Simulation summary

| crystal | case | functional | remark | log10 of the rate of crossing the barrier in s⁻¹ (from the gas at 1 Torr, per free site, 100 °C) | log10 of the rate of crossing the barrier in s⁻¹ (from the gas at 1 Torr, per free site, 200 °C) | log10 of the rate of crossing the barrier in s⁻¹ (from the gas at 1 Torr, per free site, 300 °C) | log10 of the rate of crossing the barrier in s⁻¹ (from the gas at 1 Torr, per free site, 400 °C) | log10 of the rate constant of crossing the barrier in s⁻¹ (from the adsorbed state, 100 °C) | log10 of the rate constant of crossing the barrier in s⁻¹ (from the adsorbed state, 200 °C) |
|---|---|---|---|---|---|---|---|---|---|
| α-cristobalite SiO2(101) with 4.9 single silanols per nm² | reaction O-VOCl2* + H2O → O-VCl2(OH)2* (addition across a double bond; following O-H* + VOCl3 → O-VOCl2* + HCl; the grafted V is bonded to one O of the surface), 1.63 nm² cell | transition-state theory on RPBE//r²SCAN+rVV10 | not checked against measurements | -12.6 | -9.9 | -8.1 | -6.8 | -6.3 | -2.6 |